Computed values

Task: estimate the rVV10 result for B<sub>6</sub>Eu (Pm-3m, #221).
Answer: spin moment of Eu 6.65 μB

Q: What does PBE0 give for EuGa2Se4 (Fddd)?
A: The spin moment of Eu is 6.95 μB.

Q: What does PBE+D3 give for rocksalt EuSe?
A: The spin moment of Eu is 6.75 μB.
Experimentally, EuSe (Fm-3m) has an ordered moment of 6.96 μB (NaCl type, for Eu, extrapolated to 0 K).

Task: estimate the vdW-DF3-opt2 result for Eu3In2P4 (Pnnm).
Answer: spin moment of Eu 6.71 μB

Task: estimate the PBE result for EuCd₂P₂ (P-3m1).
Answer: spin moment of Eu 6.77 μB

Q: What does vdW-DF3-opt2 give for KEuPSe4 (P21/m)?
A: The spin moment of Eu is 6.73 μB.

Task: estimate the revPBE+D3 result for CdEuGeSe<sub>4</sub> (Ama2, #40).
Answer: spin moment of Eu 6.76 μB

Q: What does PBE0 give for rocksalt EuO?
A: The spin moment of Eu is 6.78 μB.
Measurements on EuO (Fm-3m) find an ordered moment of 6.9 μB (rock salt, for Eu).